Simulation summary

We ran DFT (r2SCAN) on Cd7Pd3 (space group Im-3m) and found that its crystal density is 8.752 g cm⁻³, its mean nearest-neighbour distance is 2.767 Å, its unit-cell edge length a is 9.434 Å and its average first-shell bond length around the Cd site is 2.862 Å.
When PtGe3SSe3 (space group Cm) is calculated with DFT-PBEsol, the crystal density is 6.410 g cm⁻³, the mean nearest-neighbour distance is 2.520 Å, the unit-cell edge length a is 14.23 Å, the unit-cell parameter b is 3.701 Å, the cell parameter along the c axis is 6.841 Å and the β angle of the conventional unit cell is 101.3 deg.
When Be2Zn3Se3Te2 (space group Cm) is calculated with hybrid DFT (HSE06), the crystal density is 5.181 g cm⁻³, the mean nearest-neighbour distance is 2.348 Å, the unit-cell edge length a is 13.26 Å, the unit-cell parameter b is 4.003 Å, the cell parameter along the c axis is 9.771 Å and the β angle of the conventional unit cell is 119.2 deg.
We ran DFT (r2SCAN) on Bi2Sn2Mg (space group R-3m) and found that its crystal density is 7.494 g cm⁻³, its mean nearest-neighbour distance is 3.061 Å, its unit-cell edge length a is 4.420 Å, its cell parameter along the c axis is 26.70 Å and its average of the 6 shortest interatomic distances from the Bi site is 3.081 Å.
We ran DFT (r2SCAN) on Ag2Nb (space group Immm) and found that its crystal density is 9.936 g cm⁻³, its mean nearest-neighbour distance is 2.756 Å, its unit-cell edge length a is 2.756 Å, its unit-cell parameter b is 4.377 Å, its cell parameter along the c axis is 8.550 Å and its average of the 12 shortest interatomic distances from the Ag site is 2.903 Å.
We ran r²SCAN+D3(BJ) on Al2AuAgO4 (space group C2) and found that its crystal density is 5.494 g cm⁻³, its mean nearest-neighbour distance is 1.843 Å, its unit-cell edge length a is 6.633 Å, its unit-cell parameter b is 8.311 Å, its cell parameter along the c axis is 5.105 Å and its β angle of the conventional unit cell is 114.8 deg.
When P2S3 (space group Pnma) is calculated with r²SCAN+D3(BJ), the crystal density is 2.581 g cm⁻³, the mean nearest-neighbour distance is 2.133 Å, the unit-cell edge length a is 10.89 Å, the unit-cell parameter b is 3.327 Å, the cell parameter along the c axis is 11.23 Å and the average first-shell bond length around the P site is 2.305 Å.
When WPd2Se6 (space group C2/m) is calculated with r²SCAN+rVV10, the crystal density is 7.689 g cm⁻³, the mean nearest-neighbour distance is 2.511 Å, the unit-cell edge length a is 12.87 Å, the unit-cell parameter b is 3.565 Å, the cell parameter along the c axis is 8.306 Å and the β angle of the conventional unit cell is 99.36 deg.
We ran DFT (r2SCAN) on BaGe7P10 (space group P1) and found that its crystal density is 3.982 g cm⁻³, its mean nearest-neighbour distance is 2.377 Å, its unit-cell edge length a is 6.369 Å, its unit-cell parameter b is 8.337 Å, its cell parameter along the c axis is 8.384 Å and its average of the 4 shortest interatomic distances from the Ge site is 2.337 Å.
When Co4Ru5 (space group I4/mmm) is calculated with DFT-PBEsol, the crystal density is 11.47 g cm⁻³, the mean nearest-neighbour distance is 2.530 Å, the unit-cell edge length a is 7.674 Å, the cell parameter along the c axis is 3.645 Å and the average of the 12 shortest interatomic distances from the Ru site is 2.571 Å.
We ran hybrid DFT (HSE06) on BaK2SiSe4 (space group I-42m) and found that its crystal density is 3.414 g cm⁻³, its mean nearest-neighbour distance is 2.631 Å, its unit-cell edge length a is 8.300 Å, its cell parameter along the c axis is 7.901 Å and its average of the 4 shortest interatomic distances from the K site is 3.192 Å.
When La3Zn2Ga4 (space group C2/m) is calculated with DFT-PBEsol, the crystal density is 6.787 g cm⁻³, the mean nearest-neighbour distance is 2.745 Å, the unit-cell edge length a is 10.92 Å, the unit-cell parameter b is 4.467 Å, the cell parameter along the c axis is 8.634 Å and the β angle of the conventional unit cell is 106.3 deg.